Q: What does r²SCAN+rVV10 give for Na₁₂LiTl₆ [#148]?
A: The ρλ product is 33.8 10⁻¹⁶ Ω m², the ρλ figure of merit along the optimum axis is 33.7 10⁻¹⁶ Ω m², the product of bulk resistivity and mean free path along the least favourable axis is 33.9 10⁻¹⁶ Ω m² and the degree of current spin polarization (negative when minority-spin dominated) is 0.00 %.

Task: estimate the r2SCAN result for MnCoGa [#107].
Answer: ρλ product 14.5 10⁻¹⁶ Ω m², ρλ figure of merit along the optimum axis 14.0 10⁻¹⁶ Ω m², product of bulk resistivity and mean free path along the least favourable axis 14.7 10⁻¹⁶ Ω m² and degree of current spin polarization (negative when minority-spin dominated) 100 %

Q: What does r2SCAN give for Zr₂ZnAs [#129]?
A: The ρλ product is 15.8 10⁻¹⁶ Ω m², the ρλ figure of merit along the optimum axis is 12.4 10⁻¹⁶ Ω m², the product of bulk resistivity and mean free path along the least favourable axis is 36.2 10⁻¹⁶ Ω m² and the degree of current spin polarization (negative when minority-spin dominated) is 5 %.

Task: estimate the r2SCAN result for Fe13Ge2 [P-1].
Answer: ρλ product 14.3 10⁻¹⁶ Ω m², ρλ figure of merit along the optimum axis 13.2 10⁻¹⁶ Ω m², product of bulk resistivity and mean free path along the least favourable axis 15.6 10⁻¹⁶ Ω m² and degree of current spin polarization (negative when minority-spin dominated) 65 %

Q: What does r2SCAN give for ZrNbC₂ [#166]?
A: The ρλ product is 10.9 10⁻¹⁶ Ω m², the ρλ figure of merit along the optimum axis is 9.9 10⁻¹⁶ Ω m², the product of bulk resistivity and mean free path along the least favourable axis is 11.5 10⁻¹⁶ Ω m² and the degree of current spin polarization (negative when minority-spin dominated) is 0.00 %.

Task: estimate the r2SCAN result for BaNi₂Cu₃ [#63].
Answer: ρλ product 18.0 10⁻¹⁶ Ω m², ρλ figure of merit along the optimum axis 13.3 10⁻¹⁶ Ω m², product of bulk resistivity and mean free path along the least favourable axis 35.0 10⁻¹⁶ Ω m² and degree of current spin polarization (negative when minority-spin dominated) 0.00 %

Q: What does r²SCAN+rVV10 give for Sr₉Bi₃N₂ [#164]?
A: The ρλ product is 57.2 10⁻¹⁶ Ω m², the ρλ figure of merit along the optimum axis is 54.0 10⁻¹⁶ Ω m², the product of bulk resistivity and mean free path along the least favourable axis is 64.8 10⁻¹⁶ Ω m² and the degree of current spin polarization (negative when minority-spin dominated) is 0.00 %.

Task: estimate the r²SCAN+D4 result for Sc₄SbTe₃ [#139].
Answer: ρλ product 16.9 10⁻¹⁶ Ω m², ρλ figure of merit along the optimum axis 13.3 10⁻¹⁶ Ω m², product of bulk resistivity and mean free path along the least favourable axis 36.3 10⁻¹⁶ Ω m² and degree of current spin polarization (negative when minority-spin dominated) 0.00 %

Q: What does r2SCAN give for ScGe [#63]?
A: The ρλ product is 15.8 10⁻¹⁶ Ω m², the ρλ figure of merit along the optimum axis is 7.4 10⁻¹⁶ Ω m², the product of bulk resistivity and mean free path along the least favourable axis is 50.1 10⁻¹⁶ Ω m² and the degree of current spin polarization (negative when minority-spin dominated) is 0.00 %.

Task: estimate the r2SCAN result for La₂GaAs [#63].
Answer: ρλ product 37.6 10⁻¹⁶ Ω m², ρλ figure of merit along the optimum axis 24.9 10⁻¹⁶ Ω m², product of bulk resistivity and mean free path along the least favourable axis 399.1 10⁻¹⁶ Ω m² and degree of current spin polarization (negative when minority-spin dominated) 0.00 %

Task: estimate the r2SCAN result for Fe₁₃Ga₃ [#38].
Answer: ρλ product 14.2 10⁻¹⁶ Ω m², ρλ figure of merit along the optimum axis 13.3 10⁻¹⁶ Ω m², product of bulk resistivity and mean free path along the least favourable axis 15.7 10⁻¹⁶ Ω m² and degree of current spin polarization (negative when minority-spin dominated) 85 %

Task: estimate the r²SCAN+rVV10 result for La3PbC [Pm-3m].
Answer: ρλ product 25.0 10⁻¹⁶ Ω m², ρλ figure of merit along the optimum axis 25.0 10⁻¹⁶ Ω m², product of bulk resistivity and mean free path along the least favourable axis 25.0 10⁻¹⁶ Ω m² and degree of current spin polarization (negative when minority-spin dominated) 0.00 %